When Zn7Se6Te (#44) is calculated with HISS+SOC, the calculated widest gap near the Fermi level is 2.279 eV and the calculated gap between filled and empty levels is 2.279 eV. When PtCaO3 (#182) is calculated with PBEsol (remark: doubtful), the hole mass (harmonic mean over directions) is 2.276 m_e. We ran r²SCAN+SOC on a substitutional Ir impurity at the Pt site (Ir_Pt) in Al4Pt3Rh (#146) (1-in-12 replacement) (remark: doubtful: it includes the strain energy of another functional's geometry) and found that its substitution energy is 0.54 eV. We ran r²SCAN+SOC on the (11-20) surface of Ir3Si2 (P-3m1) (7.9 Å film) and found that its density of states within about 0.2 eV of the Fermi level is 0.531 states/eV per atom.